Simulation summary

Calculations on an O atom (bonded to 2 Ga and 1 Zn; 2.82 Å from the defect) (the lower in coupling of 2 such) at an O vacancy (charge 0; the missing O was bonded to 1 In, 1 Ga and 1 Zn; nearest metals Ga at 1.5 Å, In at 1.9 Å, Zn at 2.2 Å, Ga at 3.3 Å and Ga at 3.4 Å) in InGaZnO4 (amorphous, low density, 4.75 g/cm³) with HSE06 on r2SCAN geometries (remark: such values missed their lab check; a learned potential made the glass) yield a ¹⁷O quadrupolar coupling constant C_Q of -4.34 MHz.